Simulation summary

Task: estimate the r²SCAN result for Sc₇Ti₄N₁₂ (P-1, no. 2) (species: N2, start: crystal).
Answer: mass that the first step gives off as N2 1.0 %